Computed values

ordered Li3Sb0.5As0.5 [No. 164], 2 + 2 superlattice by PET-OMAD-S (machine-learned potential) → VRH shear modulus G 26.01 GPa, E_VRH 61.01 GPa, polycrystalline Poisson's ratio ν (Hill average) 0.173, polycrystalline longitudinal elastic wave velocity vl 4.827 km s⁻¹, S-wave velocity of the polycrystalline material 3.036 km s⁻¹, elastic Debye temperature θD 383.0 K
Ta3TiCN3 [No. 99] by PET-OMAD-S (machine-learned potential) → VRH shear modulus G 135.3 GPa, E_VRH 351.7 GPa, C11 458.2 GPa, C12 269.1 GPa, C13 169.7 GPa, C33 499.4 GPa
CdSiCl6 [No. 148] by DFT-PBEsol → VRH shear modulus G 17.49 GPa, E_VRH 44.28 GPa, C11 49.02 GPa, C12 14.49 GPa, C13 23.26 GPa
LaCo2PbSi [No. 107] by PET-OMat-S (machine-learned potential) → VRH shear modulus G 36.91 GPa, E_VRH 95.81 GPa, C11 141.9 GPa, C12 68.95 GPa, C13 68.79 GPa, C33 72.92 GPa
MgCd3Pb2O8 [No. 166] by DFT-PBEsol → VRH shear modulus G 32.13 GPa, E_VRH 88.89 GPa, C11 174.4 GPa, C12 104.4 GPa, C13 97.41 GPa, C33 198.2 GPa
La3O4I [No. 123] by SG4 → VRH shear modulus G 30.28 GPa, E_VRH 77.20 GPa, C11 148.9 GPa, C12 52.15 GPa, C13 25.21 GPa
La2Co2O3S2 [I4/mmm] by PET-OMat-S (machine-learned potential) (remark: not the ground state) → VRH shear modulus G 42.74 GPa, E_VRH 109.1 GPa, C11 178.2 GPa, C12 80.95 GPa, C13 45.64 GPa, C33 89.83 GPa
Na3Sr3P2Sb [No. 189] by vdW-DF2 → VRH shear modulus G 25.85 GPa, E_VRH 62.05 GPa, C11 65.07 GPa, C12 16.23 GPa, C13 18.01 GPa
RbVOCl4 [No. 5] by hybrid DFT (HSE06) → VRH shear modulus G 2.98 GPa, E_VRH 7.66 GPa, highest Gamma-point phonon wavenumber of the calculated cell 1114 cm-1, polycrystalline Poisson's ratio ν (Hill average) 0.287, polycrystalline longitudinal elastic wave velocity vl 2.005 km s⁻¹, S-wave velocity of the polycrystalline material 1.097 km s⁻¹
IrAsTe [No. 198] by DFT-PBEsol → VRH shear modulus G 96.86 GPa, E_VRH 241.4 GPa, C11 325.1 GPa, C12 74.96 GPa, C44 81.56 GPa
VSiSb [No. 129] by PET-MAD-S 1.6 (machine-learned potential) → VRH shear modulus G 103.2 GPa, E_VRH 247.8 GPa, C11 251.8 GPa, C12 106.2 GPa, C13 72.17 GPa, C33 239.8 GPa
Mo4Sn3PbO16 [No. 146] by PET-OMAD-S (machine-learned potential) → VRH shear modulus G 15.63 GPa, E_VRH 38.03 GPa, highest Gamma-point phonon wavenumber of the calculated cell 906.0 cm-1, enthalpy of mixing ΔH_mix from the P213 end members MoSnO4 and MoPbO4 -0.491 meV/atom, polycrystalline Poisson's ratio ν (Hill average) 0.217, polycrystalline longitudinal elastic wave velocity vl 2.911 km s⁻¹
Ca3In2Al [No. 65] by PET-MAD-S 1.6 (machine-learned potential) → VRH shear modulus G 22.79 GPa, E_VRH 56.56 GPa, polycrystalline Poisson's ratio ν (Hill average) 0.241, polycrystalline longitudinal elastic wave velocity vl 4.188 km s⁻¹, S-wave velocity of the polycrystalline material 2.447 km s⁻¹, elastic Debye temperature θD 268.0 K
YPdRhGe2 [No. 119] by PET-OMat-S (machine-learned potential) → VRH shear modulus G 43.25 GPa, E_VRH 115.8 GPa, C11 159.3 GPa, C12 80.81 GPa, C13 104.5 GPa, C33 195.2 GPa
ordered Sn0.5Ge0.5Se2 [No. 12] by rVV10 → VRH shear modulus G 13.72 GPa, E_VRH 36.59 GPa, polycrystalline Poisson's ratio ν (Hill average) 0.334
FrRb2Ag3P2 [No. 166] by DFT-PBEsol → VRH shear modulus G 12.01 GPa, E_VRH 31.18 GPa, C11 40.60 GPa, C12 13.70 GPa, C13 19.77 GPa
Cs3RbH4Se4 [No. 1] by MACE-MPA-0 (machine-learned potential) (remark: doubtful: it relaxed to a cell whose proportions differ from the given one's by over 8%) → VRH shear modulus G 4.78 GPa, E_VRH 12.67 GPa, highest Gamma-point phonon wavenumber of the calculated cell 2277 cm-1, enthalpy of mixing ΔH_mix from the P-1 end members CsHSe and RbHSe 2.503 meV/atom, polycrystalline Poisson's ratio ν (Hill average) 0.326, polycrystalline longitudinal elastic wave velocity vl 2.315 km s⁻¹
HfZrTiSe6 [P312] by BEEF-vdW → VRH shear modulus G 14.03 GPa, E_VRH 34.27 GPa, C11 96.98 GPa, C12 19.97 GPa, C13 2.93 GPa
ordered GaP0.8As0.2 [No. 82] by PET-OMat-S (machine-learned potential) → VRH shear modulus G 47.25 GPa, E_VRH 116.4 GPa, C11 126.2 GPa, C12 40.35 GPa, C13 50.21 GPa, C33 116.6 GPa
Sc4C2SSe [No. 187] by PET-OMAD-S (machine-learned potential) → VRH shear modulus G 88.68 GPa, E_VRH 213.2 GPa, C11 228.2 GPa, C12 57.86 GPa, C13 65.02 GPa, C33 241.7 GPa
ordered TaAs0.5P0.5 [No. 26] by PET-OMAD-S (machine-learned potential) → VRH shear modulus G 87.97 GPa, E_VRH 225.3 GPa, polycrystalline Poisson's ratio ν (Hill average) 0.281, polycrystalline longitudinal elastic wave velocity vl 4.957 km s⁻¹, S-wave velocity of the polycrystalline material 2.738 km s⁻¹, elastic Debye temperature θD 356.4 K
Mg2CdZnO4 [No. 160] by MACE-MPA-0 (machine-learned potential) → VRH shear modulus G 68.48 GPa, E_VRH 178.2 GPa, C11 248.7 GPa, C12 100.6 GPa, C13 91.87 GPa, C33 280.1 GPa
GaAlPAs [No. 160] by DFT (r2SCAN) → VRH shear modulus G 49.97 GPa, E_VRH 124.4 GPa, C11 156.5 GPa, C12 48.05 GPa, C13 38.85 GPa
TiHfGa6 [P4/mmm] by PET-OMat-S (machine-learned potential) → VRH shear modulus G 35.31 GPa, E_VRH 93.46 GPa, C11 134.2 GPa, C12 66.78 GPa, C13 66.23 GPa, C33 127.5 GPa
ZnInGaTe3S [No. 1] by MACE-MPA-0 (machine-learned potential) → VRH shear modulus G 16.98 GPa, E_VRH 43.22 GPa, highest Gamma-point phonon wavenumber of the calculated cell 290.7 cm-1, enthalpy of mixing ΔH_mix from the I-4 end members ZnInGaTe4 and ZnInGaS4 21.51 meV/atom, polycrystalline Poisson's ratio ν (Hill average) 0.273, polycrystalline longitudinal elastic wave velocity vl 3.264 km s⁻¹
Sr2Al2O5 [C2/m] by rigid-ion Morse (force field) → VRH shear modulus G 55.59 GPa, E_VRH 142.1 GPa, polycrystalline Poisson's ratio ν (Hill average) 0.278, polycrystalline longitudinal elastic wave velocity vl 6.336 km s⁻¹, S-wave velocity of the polycrystalline material 3.514 km s⁻¹, elastic Debye temperature θD 499.9 K
TaCoSi [No. 216] by PET-OMat-S (machine-learned potential) → VRH shear modulus G 97.11 GPa, E_VRH 249.4 GPa, C11 329.5 GPa, C12 123.8 GPa, C44 93.46 GPa, polycrystalline Poisson's ratio ν (Hill average) 0.284
Zr4AsP3Te2Se2 [No. 1] by MACE-MPA-0 (machine-learned potential) → VRH shear modulus G 46.32 GPa, E_VRH 116.0 GPa, highest Gamma-point phonon wavenumber of the calculated cell 301.9 cm-1, enthalpy of mixing ΔH_mix from the Imm2 end members Zr2As2TeSe and Zr2P2TeSe 3.380 meV/atom, polycrystalline Poisson's ratio ν (Hill average) 0.252, polycrystalline longitudinal elastic wave velocity vl 4.747 km s⁻¹
LaRuRhAs2 [No. 119] by PET-MAD-S 1.6 (machine-learned potential) → VRH shear modulus G 36.71 GPa, E_VRH 96.95 GPa, C11 204.7 GPa, C12 83.26 GPa, C13 63.07 GPa, C33 82.44 GPa
CsGeSb [No. 156] by BEEF-vdW → VRH shear modulus G 12.88 GPa, E_VRH 32.27 GPa, C11 43.57 GPa, C12 11.73 GPa, C13 13.09 GPa, C33 33.62 GPa
Lu2C3N6 [C2/m] by DFT-PBEsol → VRH shear modulus G 51.41 GPa, E_VRH 134.4 GPa, polycrystalline Poisson's ratio ν (Hill average) 0.308, polycrystalline longitudinal elastic wave velocity vl 5.553 km s⁻¹, S-wave velocity of the polycrystalline material 2.927 km s⁻¹
Rb2Ag2ThS4 [No. 12] by DFT-PBEsol → VRH shear modulus G 19.12 GPa, E_VRH 49.15 GPa, polycrystalline Poisson's ratio ν (Hill average) 0.285, polycrystalline longitudinal elastic wave velocity vl 3.428 km s⁻¹, S-wave velocity of the polycrystalline material 1.879 km s⁻¹